First-principles data

Experiment gives LiGe (I41/a) a density of 3.75 g/cm³. At the r2SCAN meta-GGA level, LiGe [P42/mmc] shows a density of 4.24 g/cm³, an energy above competing phases of 64 meV/atom, a cohesive energy of 2.97 eV/atom and a states at Fermi level of 0.29 per eV per atom.